DFT results

[DFT (r2SCAN)] Au1 Pd2 Sn4 [No. 12]: dNN(Pd–Sn) = 2.69 Å, dNN(Au–Sn) = 2.80 Å
[DFT (r2SCAN)] Ge1 Ni4 Si3 [No. 6]: ε″ (interband, 0.5 eV) = 18, ε″ (interband, 0.75 eV) = 17, ε″ (interband, 1 eV) = 13, ε″ (interband, 1.25 eV) = 14, ε″ (interband, 1.5 eV) = 17, ε″ (interband, 2 eV) = 22
[DFT (r2SCAN)] Ba2 Ca2 Sr7 [No. 12]: dNN(Sr–Ca) = 3.91 Å, dNN(Ba–Ca) = 4.10 Å, minimum Sr–Sr interatomic distance = 4.14 Å
[DFT (r2SCAN)] LaCuAu4In2 [R-3m]: average La Bader charge = 1.70 e, average Cu Bader charge = 0.31 e, average Au Bader charge = -0.83 e, average In Bader charge = 0.65 e
[r2SCAN+U] Ca3 Mn2 O8 Sr1 [No. 99]: conduction-band effective mass parallel to the ab plane = 0.29 m0
[DFT (r2SCAN)] Ag2 La1 Zn4 [No. 139]: electric field gradient Vzz at Zn = 2.48 ×10²¹ V/m², Zn quadrupolar asymmetry parameter ηQ = 0.90, Zn NQCC (absolute value) = 7.32 MHz, highest Zn NQR frequency = 1.97 MHz
[DFT (r2SCAN)] Au2 Ir1 Y5 [No. 55]: Y 4d projected DOS at the Fermi level (states/eV per Y atom) = 0.91, Ir 5d projected DOS at the Fermi level (states/eV per Ir atom) = 0.11, Au 5d projected DOS at the Fermi level (states/eV per Au atom) = 0.067
[DFT (r2SCAN)] CsBO2 [R-3c]: bulk modulus = 27 GPa
[DFT (r2SCAN)] Ba1 Bi1 F1 O2 [No. 11]: effective mass mn* for electrons 10° away from the a axis = 1.1 m0, electron mass parallel to the b-axis = 1.3 m0, me* (10° from c*) = 3.1 m0
[DFT (r2SCAN)] Ag2 Au1 P1 S4 [No. 42]: average Ag Bader charge = 0.48 e, average Au Bader charge = 0.19 e, average P Bader charge = 1.51 e, average S Bader charge = -0.67 e
[r2SCAN+rVV10] C11H16ClN3O6S2 [P-1]: electron occupation of the 2p subshell per nitrogen atom = 3.9, band center ε_2p − E_VBM of occupied N states = -5.32 eV, electron occupation of the 3p subshell per sulfur atom = 1.5, band center ε_3p − E_VBM of occupied S states = -7.69 eV, electron occupation of the 3p subshell per chlorine atom = 5.0, band center ε_3p − E_VBM of occupied Cl states = -3.57 eV
[DFT (r2SCAN)] Ga1 Nb1 O8 Sr4 [No. 14]: electric field gradient Vzz at Ga = 5.46 ×10²¹ V/m², Ga quadrupolar asymmetry parameter ηQ = 0.85, Ga NQCC (absolute value) = 22.6 MHz, highest Ga NQR frequency = 12.6 MHz, electric field gradient Vzz at Nb = 2.50 ×10²¹ V/m², Nb quadrupolar asymmetry parameter ηQ = 0.66
[r2SCAN+rVV10 shifted to the HSE06 gap] C10H4O2S2 [P21/c]: n(0) = 2.07, high-frequency dielectric constant = 4.27, refractive index at a wavelength of 589 nm = 2.24, optical birefringence (λ → ∞) = 0.479, birefringence at 589 nm = 0.576, optical absorption edge at 1 μm⁻¹ (direct transitions only) = 2.72 eV
[hybrid DFT (HSE06)] Pa1 Rb2 S4 Sr1 [No. 10]: calculated electronic band gap = 1.95 eV
[DFT (r2SCAN)] Ir2 Sn4 Sr3 [No. 12]: R(450 nm) = 42 %, R(550 nm) = 43 %, R(633 nm) = 46 %, R(650 nm) = 46 %
[hybrid DFT (HSE06)] As1 Ba1 N1 Sr2 [No. 123]: calculated minimum direct band gap = 0.50 eV, calculated band gap with SOC = 0.50 eV, calculated smallest same-k valence-to-conduction gap with SOC = 0.50 eV